Q: What does PBE0 give for GaAl2P3 in Imm2 (at 4 GPa)?
A: The calculated min. direct gap is 3.260 eV.

Q: What does DFT-r2SCAN give for TiV3C4 in Pm-3m?
A: The density of states within about 0.4 eV of the Fermi energy is 0.487 states/eV per atom, the G_H is 220.8 GPa, the aggregate Young's modulus Y (VRH) is 533.3 GPa, the max. Γ phonon freq. (computed cell) is 699.8 cm⁻¹, the ΔE_mix vs. Fm-3m TiC and Fm-3m VC is 14.53 meV atom⁻¹ and the VRH Poisson's ratio is 0.208.